DFT results

* GeN₈Si₅ (space group Pm), under biaxial strain of -2.4% in the (001) plane: vdW-DF-cx electron effective mass m* 0.76 m0
* AuScO2 (space group P63/mmc), +1.5% biaxial strain in the (0001) plane: PBEsol (remark: doubtful) electron effective mass m* 0.70 m0
* CaAlGaSe4 (space group I-4): PBEsol electron effective mass m* 0.28 m0
* GeRb₂Se₃ (space group C2/m), uniaxial strain ε = -0.8% along [001]: PBEsol electron effective mass m* 0.96 m0
* MoS₆W₂, isolated sheet, +4.8% uniaxial strain along the shortest lattice vector, other dimensions fixed: PBEsol electron effective mass m* 0.33 m0
* AuLiTe (space group Fddd): PBE electron effective mass m* 0.38 m0
* CdS₂Zn (space group P3m1): PBEsol electron effective mass m* 0.14 m0
* AlGa₆Sb₇ (space group Imm2), external pressure of 1.5 GPa: PBEsol electron effective mass m* 0.02 m0
* GaLuO3 (space group R-3): PBE electron effective mass m* 0.33 m0
* 2H-CuGaO2 (space group P63/mmc): LDA electron effective mass m* 0.47 m0
* GeO₂ (space group Ima2): LDA electron effective mass m* 0.50 m0
* Ba₂MnO₆Ti (space group Fm3̄m): PBEsol+U (remark: not the ground state; doubtful) electron effective mass m* 0.28 m0
* CdSe₂Zn (space group P4̄m2), (001)-plane biaxial strain: +3%, cell clamped out of plane: LDA electron effective mass m* 0.04 m0
* anatase (O₂Ti), under biaxial strain of -0.8% in the (100) plane: GFN1-xTB (tight binding) (remark: doubtful) electron effective mass m* 1.04 m0 [expt.: unstrained O2Ti (anatase, I41/amd): electron mass 1 m_e (approximate)]
* SnGeSi2O8 (space group Pmmm), +2.4% uniaxial strain along [010]: PBEsol electron effective mass m* 0.29 m0
* Ga7Te10 (space group R32): r²SCAN electron effective mass m* 0.75 m0
* Cu₂InO₄Sc (space group P3̄m1): PBE electron effective mass m* 0.49 m0
* Cd₂SSe, isolated sheet: PBE electron effective mass m* 0.49 m0
* Cd₃Se₂Te₂Zn (space group Cm), uniaxial strain ε = -1% along [001]: GLLB-SC electron effective mass m* 0.09 m0
* GaPO4 (space group I-4): LDA electron effective mass m* 0.56 m0
* Mg2Zn3Se2Te3 (space group R3m): PBEsol electron effective mass m* 0.12 m0
* cubic O₂Sn (space group Pa3̄), external pressure of 6 GPa: PBEsol+D3 electron effective mass m* 0.11 m0 [expt.: O2Sn (P42/mnm) at ambient pressure: electron mass 0.3 m_e (density-of-states)]
* HfO₈Zr₃ (space group Pmm2), uniaxial ε_[001] = +3%, ε_⊥ = 0: r²SCAN electron effective mass m* 0.93 m0
* CdHg2Te3 (space group C2), -0.75% uniaxial strain along [100]: PBE+D4 (remark: doubtful) electron effective mass m* 0.36 m0